[PBEsol+SOC] Ir2RhAl3 (space group Cmmm), (001) biaxial strain, ε = -2% (remark: doubtful: the average over energy may be far from the value at the Fermi level itself, and can even change the other way): density of states within about 0.2 eV of the Fermi energy = 0.291 states/eV per atom
[PBEsol] Sc6Al2CN (space group Fm-3m), [111] axis strained by +2.4%, remaining dimensions unchanged: density of states within about 0.2 eV of the Fermi energy = 0.340 states/eV per atom, strain energy = 6.801 meV per atom, applied uniaxial stress (σ > 0 for tension) = 5.144 GPa